DFT results

We ran r2SCAN on Cu3Au-type Pt₃Mg and found that its unscreened plasma energy ħω_pl is 6.7 eV, its root-mean-square Fermi velocity is 0.52 ×10⁶ m/s, its N(EF) for both spins is 0.96 per eV per atom, its electron-phonon interaction constant λel-ph is 0.51, its transport e-ph coupling strength (λtr) is 0.51 and its median phonon energy weighted by α_tr²F(ω)/ω is 13 meV.